DFT results

According to r²SCAN+rVV10 with HSE06 band edges, In vacancy in In2AsP (I-42d) (remark: further charges may be stable) has a (+/3−) transition level above the valence band of 0.75 eV and a (+/3−) transition level below the conduction band of 0.15 eV.
According to r²SCAN with HSE06 band edges, Li$_{Zn}$ in stannite-type CuZn$_2$GaSe$_4$ has a (0/−) acceptor level above the valence band of 0.06 eV and a (0/−) acceptor level below the conduction band of 1.74 eV.